Simulation summary

- zinc-blende GaP (F-43m, #216), Au-on-Ga substitution (AuGa), charge -1, spin 1/2, about Cs symmetry, nucleus: P with 3 Ga at 2.31 to 2.35 Å and 1 Au at 2.40 Å, 3.85 Å from the atom with the most spin, mean of 2 alike: DD-PBE0 on HSE06 geometries (remark: the isotropic part lacks core polarization) isotropic ³¹P hyperfine coupling a 47.3 MHz, axial ³¹P hyperfine coupling b (A∥ = a + 2b) 29.6 MHz
- zinc-blende InP (F-43m, #216), vacancy on the In sublattice paired with a P-on-In antisite defect (VIn–PIn), charge 0, spin 1/2, about Cs symmetry, nucleus: P with 4 P at 2.18 to 2.27 Å, part of the defect, 6.6 Å from the atom with the most spin: PBEsol on HSE06 geometries (remark: a lower, rearranged state exists; the isotropic part lacks core polarization; in a test radical the isotropic part was over 25% off the all-electron value) isotropic ³¹P hyperfine coupling a -3.45 MHz, axial ³¹P hyperfine coupling b (A∥ = a + 2b) 0.33 MHz